Cu2AuSbSe4 (I-42m) was studied in vdW-DF2 (remark: doubtful: the cell and its end members may not have kept one structure), where its excess enthalpy over a mechanical mixture of I-42m Cu3SbSe4 and I-42m Au3SbSe4 equals 4.249 meV/atom.